PBEsol run on Q³ α-cristobalite SiO2(101) surface (4.9 SiOH nm⁻²), band of the skeletal bend at SiH bonded to two N and O (mixed with the skeletal bend at N bonded to two C, Hf and Si; one mode per cell) at the reacting site after the step Hf-O-H* + SiH(NMe2)3 → Hf-O-SiH(NMe2)2* + HNMe2 (earlier: HfCl4 binds at O-H and loses Cl as HCl, then H2O replaces the grafted group's Cl with OH, releasing HCl (three times)), simulation cell of 1.6 nm² (remark: not checked against measurements; the product may have lower forms; rough, from few k-points) finished: IR intensity per cell summed over both in-plane directions = 5.8 km/mol
r²SCAN+rVV10 run on β-Si3N4(0001) with 6.0 NH2 and 6.0 NH per nm², band of the N-C stretch of CH3 bonded to N (mixed with the N-C stretch of CH2 bonded to C and N; C-C stretch of CH3 bonded to C; the highest in wavenumber of 3 such; one mode per cell) at the reacting site after the step N-H* + Hf(NEtMe)4 → N-Hf(NEtMe)3* + HNEtMe, 1.5 nm² cell (remark: not checked against measurements; the product may have lower forms) finished: infrared intensity per cell for polarization perpendicular to the surface = 1.0 km/mol
r²SCAN+rVV10 run on Si(100)-(2×1), with one H on each dimer atom, band of the bend of SiH bonded to three Si (6 modes per cell) at the reacting site after the step Si-H* + Mo(NtBu)2(NMe2)2 → Si-Mo(NtBu)2(NMe2)* + HNMe2, 1.2 nm² cell (remark: not checked against measurements; the product may have lower forms) finished: infrared intensity per cell for polarization perpendicular to the surface = 1.0 km/mol
rev-vdW-DF2 run on amorphous InGaZnO4 with 6.9 OH per nm², band of the wag of SiH2 bonded to two O (mixed with the antisymmetric Si-O stretch of O bonded to Ga and Si; one mode per cell) at the reacting site after the step O-H* + O-SiH2(NHtBu)* → (O)2SiH2* + tBuNH2 (earlier: SiH2(NHtBu)2 binds at O-H and loses NHtBu as tBuNH2), 1.2 nm² cell (remark: not checked against measurements; one small patch, and a learned potential made the glass; the product may have lower forms) finished: infrared intensity per cell for polarization perpendicular to the surface = 0.1 km/mol